Q: What does PBE0 give for stannite Cu2CdSiTe4 in I-42m?
A: The theoretical largest E_g near the Fermi energy is 1.951 eV and the theoretical E_LUMO − E_HOMO is 1.951 eV.

Q: What does LDA give for a neutral vacant Cs site (VCs) in Cs2NaNbOF5 in I4mm (relative to the pure elements, supercell of 30 atoms) (remark: doubtful: it includes the strain energy of another functional's geometry)?
A: The E_form is 1.95 eV.

Task: estimate the HSE12s result for a (001) film of Ti5Ru6As (about 13 Å thick (on the ordered crystal's own axes), with Hf for the outermost Ti).
Answer: work function φ 4.42 eV

Task: estimate the PBEsol+DMFT result for a neutral vacant Mn site (VMn) in barium manganese iridium arsenide (BaMnIrAs2) in I-4m2 (simulation box of 25 atoms) (remark: not the ground state).
Answer: largest persistent d-electron local moment in the paramagnet 2.835 μ_B and largest equal-time local magnetic moment of any d shell 3.187 μ_B

Q: What does r²SCAN give for the intermetallic Pu2Rh2In(100) surface in P4/mbm (slab thickness = 3.7 Å)?
A: The E_surf is 1.20 J/m2.

Q: What does r²SCAN give for S-site P (PS) in Pb2SnSTe2 in P-3m1 (1 in every 4 substituted)?
A: The a-axis length is 4.399 angstrom, the c-axis lattice parameter is 11.02 angstrom, the average of the 6 shortest interatomic distances from the doping site is 2.947 angstrom and the volumetric strain based on volume per atom is -1.159 %.

Q: What does r²SCAN give for Pd-site Nb (NbPd) in intermetallic Pd2In3 in P-3m1 (16.7% Nb doping)?
A: The average DOS within approximately ±0.4 eV of the Fermi level is 0.429 states/eV per atom.

Q: What does vdW-DF-cx give for the (110) face of hafnium platinum aluminum antimonide (Hf2Pt2AlSb) in I-42d (slab thickness = 8.8 Å) (remark: doubtful: it includes the strain energy of another functional's geometry)?
A: The E_surf is 2.15 J/m2.

Task: estimate the r2SCAN+rVV10 result for intermetallic Nb2Pd9Bi in P4/mmm.
Answer: average DOS within approximately ±0.4 eV of the Fermi level 0.659 states/eV per atom

Q: What does r²SCAN give for intermetallic Nb2IrAl3 in P6_3/mmc?
A: The average DOS within approximately ±0.4 eV of the Fermi level is 0.511 states/eV per atom.

Q: What does LDA give for neutral antisite Cl on the Tl sublattice (ClTl) in Tl2PdClBr3 in Amm2 (relative to the pure elements, supercell of 28 atoms) (remark: doubtful: it includes the strain energy of another functional's geometry)?
A: The E_form is 1.91 eV.

Q: What does r²SCAN give for Te substituting for Hf in vacancy-ordered double perovskite Rb2HfCl6 in Fm-3m (1 in 4)?
A: The substitution energy E_sub is 7.30 eV.

Task: estimate the PBEsol result for Pt-site Ag (AgPt) (site 3 of 3) in intermetallic Y2Pt3Pd3 in Pmmm (1 in every 12 substituted).
Answer: average DOS within approximately ±0.4 eV of the Fermi level 0.598 states/eV per atom

Q: What does HSE06+D3(BJ) give for In3Ga3STe5 in Cm?
A: The electron band mass is 0.35 m_e.

Task: estimate the HISS result for the (100) face of platinum telluride (PtTe5) in P2/m (slab thickness = 20.4 Å).
Answer: average DOS within approximately ±0.2 eV of the Fermi level 0.333 states/eV per atom

Q: What does r²SCAN give for Ce substituting for Th in CaLa2ThN4 in I4/mmm (1 in 4)?
A: The a-axis length is 5.146 angstrom, the c-axis lattice parameter is 10.66 angstrom, the average of the 6 shortest interatomic distances from the doping site is 2.490 angstrom and the volumetric strain based on volume per atom is -0.694 %.